According to r2SCAN molecular dynamics, the recoil ejection of C from the surface of bare 4H-SiC(11-20) (outermost C atom with 3 C-Si bonds to the surface, 10.97 eV recoil along the outward surface normal, 1.07 nm² cell, 0 K, single trajectory) has a force on carbon directed back towards the surface at 55.41 fs of 0.47 eV/Å.